Computed values

Calculations on Zn substituting for Rh in WRh3 [P63/mmc] (1 in 18) with PET-OMat-S (machine-learned potential) yield a ΔE$_{sub}$ of 0.59 eV.
With HISS, we obtain for Mg$_2$CuAs$_2$O$_8$ [#2] a net magnetic moment μ of 0.08 Bohr magnetons per atom.